Calculated properties

At the ωB97M-V//ωB97X-D3(BJ) level, the gas-phase dissociation Co(allyl)(CO)3⁺ → Co(allyl)(CO)2⁺ + CO (remark: not checked against measurements; far from the other functionals; the double hybrid and the other functionals disagree) shows an E_diss at 0 K of 0.69 eV.

At the ωB97M-V//ωB97X-D3(BJ) level, the gas-phase dissociation Et2S2⁻ → CH3CH2SSCH2 + CH3⁻ (parent molecule: diethyl disulfide) (remark: not checked against measurements) shows an E_diss at 0 K of 3.68 eV.

At the ωB97M-V//ωB97X-D3(BJ) level, the gas-phase dissociation ZrCl3(Me-amd)⁻ → ZrCl2(Me-amd) + Cl⁻ (Me-amd: N,N'-dimethylacetamidinato) (remark: not checked against measurements) shows an E_diss at 0 K of 2.03 eV.

At the ωB97M-V//ωB97X-D3(BJ) level, the gas-phase fragmentation of AlCl(NH2)⁺ to Cl⁺ and neutral Al(NH2) (remark: not checked against measurements) shows an E_diss at 0 K of 8.99 eV.

At the ωB97M-V//ωB97X-D3(BJ) level, the gas-phase dissociation disilazane⁺ → SiH3NHSiH2 + H⁺ (remark: not checked against measurements) shows an E_diss at 0 K of 8.09 eV.

According to ωB97M-V//ωB97X-D3(BJ), the gas-phase dissociation Si(iBu)Cl2⁻ → SiCl2 + iBu⁻ (remark: not checked against measurements) has an E_diss at 0 K of 4.07 eV.

At the ωB97M-V//ωB97X-D3(BJ) level, the gas-phase dissociation Mo(PhEt)(CO)3⁻ → Mo(CO)3⁻ + PhEt (PhEt: ethylbenzene) (remark: not checked against measurements) shows an E_diss at 0 K of 1.92 eV.

According to ωB97M-V//ωB97X-D3(BJ), the gas-phase dissociation GaMeI2⁺ → GaMeI + I⁺ (remark: not checked against measurements) has an E_diss at 0 K of 4.33 eV.

At the ωB97M-V//ωB97X-D3(BJ) level, the gas-phase dissociation CF2Cl⁺ → CF2 + Cl⁺ (remark: not checked against measurements) shows an E_diss at 0 K of 6.62 eV.

According to ωB97M-V//ωB97X-D3(BJ), the gas-phase dissociation RhH(OAc)2⁻ → RhH(OAc) + OAc⁻ (remark: not checked against measurements) has an E_diss at 0 K of 2.53 eV.

According to ωB97M-V//ωB97X-D3(BJ), the dissociation of gaseous RuF2(OH)⁻ into RuF2⁻ and OH (remark: not checked against measurements; a ground state's spin is unsure) has an E_diss at 0 K of 2.81 eV.

According to ωB97M-V//ωB97X-D3(BJ), the gas-phase dissociation ScH(vinyl)2⁺ (rearranged) → Sc(vinyl)2⁺ + H (remark: not checked against measurements) has an E_diss at 0 K of 2.87 eV.

At the ωB97M-V//ωB97X-D3(BJ) level, the gas-phase dissociation MoO(NMe2)2⁻ → MoO(NMe2) + NMe2⁻ (remark: not checked against measurements) shows an E_diss at 0 K of 3.55 eV.

At the ωB97M-V//ωB97X-D3(BJ) level, the gas-phase dissociation CH3CF2⁺ → CH2=CF2 + H⁺ (parent molecule: 1,1-difluoroethyl radical) (remark: not checked against measurements) shows an E_diss at 0 K of 7.49 eV.

According to ωB97M-V//ωB97X-D3(BJ), the gas-phase dissociation InMe(OMe)2⁺ → In(OMe)2 + CH3⁺ (remark: not checked against measurements) has an E_diss at 0 K of 3.91 eV.

According to ωB97M-V//ωB97X-D3(BJ), the gas-phase dissociation Mo(NtBu)2Cl⁻ → Mo(NtBu)2 + Cl⁻ (remark: not checked against measurements; a ground state's spin is unsure) has an E_diss at 0 K of 2.93 eV.

According to ωB97M-V//ωB97X-D3(BJ), the gas-phase dissociation TaCl(NMe2)⁺ → TaCl + NMe2⁺ (remark: not checked against measurements; a ground state's spin is unsure; the ion is taken intact, though it has a lower isomer) has an E_diss at 0 K of 6.28 eV.

According to ωB97M-V//ωB97X-D3(BJ), the gas-phase fragmentation of SiClBr3⁺ to Cl⁺ and neutral SiBr3 (remark: not checked against measurements) has an E_diss at 0 K of 7.17 eV.

According to ωB97M-V//ωB97X-D3(BJ), the gas-phase dissociation MoCl4(NEt2)⁻ → MoCl3(NEt2)⁻ + Cl (remark: not checked against measurements; far from the other functionals) has an E_diss at 0 K of 3.69 eV.

At the ωB97M-V//ωB97X-D3(BJ) level, TiCl2(OH)⁻ formation by gas-phase elimination of atomic Cl from TiCl3(OH)⁻ (remark: not checked against measurements; unsure, as CCSD(T) disagrees; a structure keeps a stray imaginary mode) shows an E_diss at 0 K of 4.83 eV.

At the ωB97M-V//ωB97X-D3(BJ) level, loss of Cl⁻ from gaseous ReO2Cl3⁻ to give ReO2Cl2 (remark: not checked against measurements) shows an E_diss at 0 K of 2.23 eV.

According to ωB97M-V//ωB97X-D3(BJ), the gas-phase dissociation PH2(SiMe3)⁺ → PH(SiMe3)⁺ (rearranged) + H (remark: not checked against measurements) has an E_diss at 0 K of 2.25 eV.

At the ωB97M-V//ωB97X-D3(BJ) level, the gas-phase dissociation NbH⁻ → Nb⁻ + H (remark: not checked against measurements; a ground state's spin is unsure; an atom's spin-orbit lowering may be too small) shows an E_diss at 0 K of 2.68 eV.

At the ωB97M-V//ωB97X-D3(BJ) level, the gas-phase dissociation GeMe⁺ → Ge + CH3⁺ (remark: not checked against measurements; an atom's spin-orbit lowering may be too small) shows an E_diss at 0 K of 5.45 eV.

According to ωB97M-V//ωB97X-D3(BJ), the gas-phase dissociation SnCl3(OPh)⁻ → SnCl3 + OPh⁻ (remark: not checked against measurements) has an E_diss at 0 K of 2.57 eV.

At the ωB97M-V//ωB97X-D3(BJ) level, AlH⁻ formation by gas-phase elimination of atomic Cl from AlHCl⁻ (remark: not checked against measurements) shows an E_diss at 0 K of 5.12 eV.

At the ωB97M-V//ωB97X-D3(BJ) level, the gas-phase dissociation MoO(acac)⁺ → Mo(acac) + O⁺ (acac: acetylacetonato) (remark: not checked against measurements; a ground state's spin is unsure) shows an E_diss at 0 K of 14.46 eV.

At the ωB97M-V//ωB97X-D3(BJ) level, gas-phase cleavage of the Mo⁺–Cl bond in MoCl⁺ to give Mo⁺ and Cl (remark: not checked against measurements) shows an E_diss at 0 K of 2.77 eV.

According to ωB97M-V//ωB97X-D3(BJ), the dissociation of Pt(CO)3(PH3)⁺ into Pt(CO)3 and PH3⁺ in the gas phase (remark: not checked against measurements) has an E_diss at 0 K of 2.81 eV.

At the ωB97M-V//ωB97X-D3(BJ) level, loss of H⁻ from gaseous SiHBr3⁻ to give SiBr3 (remark: not checked against measurements) shows an E_diss at 0 K of 3.90 eV.

According to ωB97M-V//ωB97X-D3(BJ), the gas-phase dissociation ZnMe(OiPr)⁻ → ZnMe + OiPr⁻ (remark: not checked against measurements; the ion is at best metastable) has an E_diss at 0 K of 1.87 eV.

At the ωB97M-V//ωB97X-D3(BJ) level, the gas-phase fragmentation of SnCl2Br2⁺ to Cl⁺ and neutral SnClBr2 (remark: not checked against measurements) shows an E_diss at 0 K of 5.98 eV.